DFT results

When tetragonal Co₂NiSn [P4/mmm] is calculated with HSEsol, the magnetization M is 0.87 μB/atom.
When tetragonal Ti₂Ta₂N₃ [I4/mmm] is calculated with LAK, the DOS within ~0.2 eV of EF is 0.457 states/eV per atom.
We ran WC on Ni2In-type BaF₂ (external pressure of 16 GPa) and found that its electron band mass is 0.53 m₀.
When FePt6Cu [P4/mmm] is calculated with BLYP, the DOS within ~0.2 eV of EF is 0.989 states/eV per atom, the spin polarisation near the Fermi level is -10.53 % and the largest local magnetic moment (spin contribution) is 3.331 μB.